First-principles data

Crystal & Space group & Functional & Remark & Energy of formation [eV per atom] \\
\hline
CrGeO$_3$ & R-3 & LAK & doubtful: it includes the strain energy of another functional's geometry & -1.87 \\
ordered Ca$_{0.5}$Ba$_{0.5}$ZrO$_3$ & P4mm & LDA & - & -3.72 \\
C$_2$InLa$_6$Zn & P4/mmm & PBEsol & - & -0.18 \\
GeSc$_2$Te$_4$ & Cccm & TPSS & doubtful: it includes the strain energy of another functional's geometry & -0.85 \\
C$_5$Si$_4$Ta & P3m1 & SCAN & doubtful: it includes the strain energy of another functional's geometry & -0.16 \\
TiW & Pm-3m & r2SCAN & - & 0.13 \\
C$_2$DyMn$_8$Sm & P6/mmm & PBE & - & -0.02 \\
HgCu2 & P-3m1 & LAK & doubtful: it includes the strain energy of another functional's geometry & 0.43 \\